According to MACE-MPA-0 (machine-learned potential), A15 Ta3Au (Pm-3n) (+1% uniaxial strain along [001]) has a lowest optical phonon frequency at Γ (imaginary shown as negative) of 52.70 1/cm. At the DFT (PBEsol) level, ScSbSe (P4/nmm) (+3% uniaxial strain along [001]) shows a lowest optical phonon frequency at Γ (imaginary shown as negative) of 46.30 1/cm. At the HSE06 hybrid DFT level, MgBeZn2S4 (R3m) shows a lowest optical phonon frequency at Γ (imaginary shown as negative) of 58.86 1/cm. According to r2SCAN+D3(BJ), V3MoS5Se3 (P3m1) (on the lattice of W3MoS5Se3) has a lowest optical phonon frequency at Γ (imaginary shown as negative) of 17.08 1/cm. According to HSE06 hybrid DFT, Sc2RhPt (P4/mmm) has a lowest optical phonon frequency at Γ (imaginary shown as negative) of 96.02 1/cm. At the DFT (PBEsol) level, pyrochlore lutetium dititanate (+1% biaxial strain in the (001) plane, other dimensions held) shows a lowest optical phonon frequency at Γ (imaginary shown as negative) of -64.51 1/cm, an average high-frequency dielectric constant of 6.099, a polarization-averaged long-wavelength refractive index of 2.470 and an optical birefringence (extraordinary minus ordinary) of -0.009. According to HSE06 hybrid DFT, InAl3PSb3 (R3m) has a lowest optical phonon frequency at Γ (imaginary shown as negative) of 61.18 1/cm. According to DFT (PBEsol), TaWIr10 (C2/m) has a lowest optical phonon frequency at Γ (imaginary shown as negative) of 95.31 1/cm. According to DFT (PBEsol), Ti3InN (Pm-3m) (+2% biaxial strain in the (001) plane) has a lowest optical phonon frequency at Γ (imaginary shown as negative) of 162.3 1/cm. At the r2SCAN meta-GGA level, hexagonal WC (P-6m2) (+0.8% uniaxial strain along [0001]) shows a lowest optical phonon frequency at Γ (imaginary shown as negative) of 552.7 1/cm. According to r2SCAN meta-GGA, dipotassium ditelluride (KTe) (Pbam) has a lowest optical phonon frequency at Γ (imaginary shown as negative) of 28.56 1/cm. According to PET-MAD-S 1.6 (machine-learned potential), Ag2ZnHfTe4 (I-42m) has a lowest optical phonon frequency at Γ (imaginary shown as negative) of 30.79 1/cm.